Calculated properties

Calculations on the neutral V$_{In}$ defect (next to 1 Au and 12 In) in In$_{2}$Au (space group P4/nmm, No. 129) (24-atom cell) with r2SCAN+rVV10 (remark: doubtful) yield a density of electronic states g(E) within roughly 0.4 eV on either side of the Fermi level of 0.371 states/eV per atom.

Calculations on the (11$\bar{2}$0) face of PbSn$_{2}$Si (space group R3m, No. 160) (6.7 Å film) with DFT (PBEsol) yield a density of electronic states g(E) within roughly 0.2 eV on either side of the Fermi level of 0.530 states/eV per atom.